DFT results

| Compound | Symmetry | System | Theory | Remark | Result |
|---|---|---|---|---|---|
| diffusion of the pair of substitutional P and a vacancy on Al sites along the coincidence interface of Al3Sc(111) with Ti-terminated TiN(111) | - | commensurate 1:4 interface supercell, rotated 0°, TiN strained -3.4%/-3.4% | DFT-PBEsol | the same calculation in r2SCAN missed its lab check; an idealized interface | diffusion barrier along [101̄] 1.50 eV; diffusion barrier along [1̄21̄] 1.50 eV; excess migration barrier over bulk for the easiest direction 0.36 eV; migration barrier in the easiest direction minus the bulk's, plus the segregation energy -0.18 eV |
| NbSi₂ | P6₂22 | vacancy-mediated Zn diffusion, occupying the Si lattice site, associated with a missing Si atom | PBEsol on r2SCAN geometries | not checked against measurements; activation energies built on it missed their lab check | diffusion barrier along [001] 0.81 eV; upper bound on the 3D migration barrier 0.87 eV; maximum saddle-point energy of the dopant-moving jumps, with the lowest dopant–vacancy pair as zero 0.81 eV |
| TiSi2 | Cmcm | Re migration by the interstitial mechanism, axes a < c < b | RPBE on r2SCAN geometries | not checked against measurements | diffusion barrier along [100] 2.97 eV; migration energy in the (010) plane 3.00 eV; upper bound on the 3D migration barrier 3.92 eV; formation energy of the highest transition state for Re migration, referenced to bulk Re 5.41 eV |
| diffusion of the Si vacancy along the coincidence interface of B20 CoSi(001) with Ta-terminated WC-type TaN(0001) | - | commensurate 8:21 interface supercell, rotated 0°, TaN strained -0.5%/-1.5% | RPBE | the same calculation in r2SCAN missed its lab check; an idealized interface; not relaxed in its magnetic state; the interface was relaxed in a higher electronic state | diffusion barrier along [100] 1.92 eV; diffusion barrier along [010] 1.92 eV; excess migration barrier over bulk for the easiest direction 1.00 eV; migration barrier in the easiest direction minus the bulk's, plus the segregation energy -0.42 eV |
| W₂C | P3̄1m | Ga interstitial migration | PBEsol on r2SCAN geometries | not checked against measurements | migration energy in the (001) plane 1.36 eV; migration barrier in all three dimensions 2.69 eV; formation energy of the highest transition state for Ga migration, referenced to bulk Ga 5.91 eV |
| AlOs | Pm3̄m | vacancy-mediated Rh diffusion, occupying the Al lattice site, associated with a missing Al atom | RPBE on r2SCAN geometries | not checked against measurements; a lower, disordered structure isn't counted; an upper bound; activation energies built on it missed their lab check | migration barrier in all three dimensions 4.21 eV; maximum saddle-point energy of the dopant-moving jumps, with the lowest dopant–vacancy pair as zero 1.90 eV |
| Al₂Pt | Fm3̄m | vacancy-mediated Na diffusion, occupying the Al lattice site, associated with a missing Al atom | DFT-r2SCAN | not checked against measurements; activation energies built on it missed their lab check | migration barrier in all three dimensions 1.00 eV; maximum saddle-point energy of the dopant-moving jumps, with the lowest dopant–vacancy pair as zero 1.00 eV |
| Ti₂CN | I4₁/amd | vacancy-mediated vanadium diffusion, ordered-alloy cell, substitutional defect at Ti as a complex with a Ti monovacancy | DFT-r2SCAN | not checked against measurements; activation energies built on it missed their lab check | migration barrier in all three dimensions 4.24 eV; maximum saddle-point energy of the dopant-moving jumps, with the lowest dopant–vacancy pair as zero 4.11 eV |